DFT results

r2SCAN on r2SCAN+rVV10 geometries gives a polar o-phase (Pca21) HfO$_2$ (001) film with 6 layers of metal ions and vacuum on both sides (polar axis c, 1×2 cell, with 2 × (OH⁻ added on the positive face and H⁺ added on the negative face), doped with 1 Y for Hf and 1 interstitial H per 52 Å² cell, dopants in the middle layers) (remark: not checked against measurements; includes a lasting rearrangement of the host) a solution energy (taking up bixbyite Y2O3 and H2O and giving off monoclinic HfO2) of -0.003 eV per Y.
one-shot HSE06 on r2SCAN+rVV10 orbitals and geometries gives a free-standing Hf$_{0.5}$Zr$_{0.5}$O$_2$ slab (parent phase: tetragonal P42/nmc, orientation: (101), cation layers: 6) (indexed on a 3.6 × 3.6 × 5.2 Å cell, Hf and Zr in alternate planes, bare, doped with 2 Y for Hf and 1 O vacancy per 45 Å² cell, dopants in the second cation layer) (remark: not checked against measurements) a dopant solution energy (bixbyite Y$_2$O$_3$ consumed, monoclinic HfO$_2$ formed) of -0.744 eV per Y.